Computed values

We ran HISS+SOC on a (100) film of Fr4OCl2 (about 14 Å thick (on the ordered crystal's own axes), with Rb for the outermost Fr) and found that its calculated minimum direct band gap is 1.810 eV.

When a neutral missing Ta atom in TaNbRu6 (I4/mmm, #139) (32-site supercell, all Δμ = 0 relative to the elemental phases) is calculated with HSE06 (remark: doubtful: it includes the strain energy of another functional's geometry), the formation energy is 5.27 eV.

We ran PBEsol on a substitutional Cd impurity at the Ru site (site 1 of 3) in Ru7B3 (P6_3mc, #186) (substitution level 1/28) and found that its electronic density of states near the Fermi level (within about 0.4 eV) is 0.843 states/eV per atom.

When Lu8O8H3F5 (R3m, #160) is calculated with PBEsol, the longitudinal acoustic velocity (polycrystalline average) is 4.935 km/s, the transverse sound velocity vt of the polycrystalline aggregate is 2.608 km/s and the Debye temperature from elastic constants is 378.5 K.

We ran PET-MAD-S 1.6 (machine-learned potential) on a neutral Pd-on-Ir antisite in IrPt4Pd3 (C2/m, #12) (32-site supercell, all Δμ = 0 relative to the elemental phases) and found that its formation energy is -0.51 eV.

We ran r2SCAN on a (110)-oriented surface of Ti3TaCoAl5 (P4mm, #99) (film 4.0 angstroms in thickness) and found that its magnetic moment per atom is 0.36 Bohr magnetons per atom.

When a sheet of AlCl3 (R-3) (2 layers) is calculated with r²SCAN+D3(BJ) (remark: doubtful), the orientationally averaged effective hole mass (harmonic average) is 1.986 m_0.

When a substitutional Zn impurity at the Ga site (site 1 of 2) in Sc3GaO6 (R-3, #148) (substitution level 1/4) is calculated with r2SCAN, the net spin magnetization integrated over the cell is 1 Bohr magnetons and the largest on-site spin moment is 0.152 Bohr magnetons.

We ran LDA on an isolated sheet of PdSeS (P3m1, #156) (number of layers: 1) (remark: doubtful) and found that its E_vac − E_VBM is 5.43 eV.

We ran rVV10 on Mo2Re2S5Te3 (Pm) and found that its electronic density of states near the Fermi level (within about 0.4 eV) is 0.447 states/eV per atom.

We ran mBEEF on a neutral missing La atom (site 3 of 5) in La14YAl (P4/mmm, #123) (cell size N_atoms = 32) and found that its electronic density of states near the Fermi level (within about 0.4 eV) is 1.540 states/eV per atom.

We ran r2SCAN on the (10-10) surface of PdZn5 (P-62m) (4.1 Å film) and found that its surface energy is 1.17 J/m2.